Calculated properties

rubidium indium iodide RbIn4I5 (I4/m), +0.75% isotropic strain within the (001) plane | DFT-PBEsol | calculated band gap: 1.5 eV
hafnium tantalum zirconium nitride HfTa2Zr3N6 (P-6m2), fixed HfTa2Nb3N6 cell | HISS | calculated band gap: 0.0 eV